Calculated properties

According to GGA-PBEsol, in-plane diffusion of Mg in the Σ3 (112)/[11̄0] symmetric tilt GB of BCC Mo (remark: the same calculation in r2SCAN missed its lab check) has a migration barrier of the pair of substitutional Mg and a vacancy on Mo sites (along [1-10]) of 1.42 eV and a migration barrier of the pair of substitutional Mg and a vacancy on Mo sites (along [11-1]) of 1.21 eV.